Crystal	Space group	Theory	Result
orthorhombic Eu2BiFeO7	No. 74	r2SCAN+U	site-projected magnetic moment of Fe 3.94 Bohr magnetons
cubic Rb3CrF6	No. 225	r2SCAN + spin-orbit coupling	orbital magnetic moment of chromium with spins along the a axis -0.026 Bohr magnetons